DFT results

crystal; system; functional; remark; result
monoclinic hafnium oxide; S_O-Va_O pair, charge state +2, at the O site coordinated by 3 Hf at 2.04–2.14 Å; r2SCAN; -; "Bader atomic charge at a single O site (distance to defect centre: 3.1 Å) -1.28 e; Bader atomic charge at a single O site (distance to defect centre: 3.2 Å) -1.28 e; average partial charge from Bader analysis of 2 oxygen atoms 3.6 Å away from the defect center -1.32 e; Bader atomic charge at a single Hf site (distance to defect centre: 3.6 Å) 2.62 e; average partial charge from Bader analysis of 2 oxygen atoms 3.7 Å away from the defect center -1.31 e; Bader atomic charge at a single O site (distance to defect centre: 3.9 Å) -1.33 e"
amorphous SiO2 with a surface Si-CH3 density of 4.1 nm⁻²; "surface O atom (bonded to Si, and to O of the adsorbate; 1.5 Å below the adsorbate-free surface's top heavy atom) beside adsorbed atomic O, adsorbed at a surface density of 0.69 × 10¹⁴ per cm²"; r2SCAN on r2SCAN+rVV10 geometries; "one small patch, and a learned potential made the glass; at best metastable, as a reacted form is lower; a bond of the surface opens; less sure, as electrons probably drifted into a level that the hole pulls down"; Bader atomic charge q(O) in the core-hole final state, hole charge counted -0.47 e
surface-hydroxylated m-ZrO2(-111) (4.5 OH_br/nm²); "surface O atom (bonded to 3 Zr, and to Si of the adsorbate; 0.7 Å below the adsorbate-free surface's top heavy atom) beside reacted SiH2Cl2 (split into SiH2 (on O) and 2 × Cl (on Zr)), adsorbed at a surface density of 0.75 × 10¹⁴ per cm²"; r2SCAN on r2SCAN+rVV10 geometries; other products may be lower; "ground-state Bader charge of O -1.52 e; Bader atomic charge q(O) in the core-hole final state, hole charge counted -0.91 e"
a-Al2O3 (7.2 OH/nm²); "surface O atom (bonded to H and Al, and to Si of the adsorbate; 0.1 Å below the adsorbate-free surface's top heavy atom) beside intact adsorbed SiHCl3, adsorbed at a surface density of 0.90 × 10¹⁴ per cm²"; r2SCAN on r2SCAN+rVV10 geometries; "one small patch, and a learned potential made the glass; the surface is metastable, as it has a lower form; at best metastable, as a reacted form is lower; a bond of the surface opens"; "ground-state Bader charge of O -1.50 e; Bader atomic charge q(O) in the core-hole final state, hole charge counted -0.91 e"
amorphous InGaZnO4 with 6.9 OH per nm²; "surface O atom (bonded to Zn and Ga, and to O of the adsorbate; 0.6 Å below the adsorbate-free surface's top heavy atom) beside intact adsorbed O3, coverage 0.86 per nm²"; r2SCAN on r2SCAN+rVV10 geometries; "one small patch, and a learned potential made the glass; the surface is metastable, as it has a lower form; a bond of the surface opens"; ground-state Bader charge of O -0.69 e
monoclinic gallium oxide; F_O-Va_Ga pair, charge -2, on the Ga site with 4 O at 1.84 to 1.87 Å, the Ga site with 4 O at 1.84 to 1.87 Å, the Ga site with 4 O at 1.84 to 1.87 Å and the O site with 3 Ga at 1.84 to 1.94 Å; r2SCAN; -; "Bader atomic charge at a single O site (distance to defect centre: 3.4 Å) -1.29 e; average partial charge from Bader analysis of 2 oxygen atoms 4.0 Å away from the defect center -1.30 e; Bader atomic charge at a single Ga site (distance to defect centre: 5.4 Å) 2.02 e; Bader atomic charge at a single Ga site (distance to defect centre: 5.5 Å) 2.01 e; Bader atomic charge at a single O site (distance to defect centre: 5.6 Å) -1.27 e"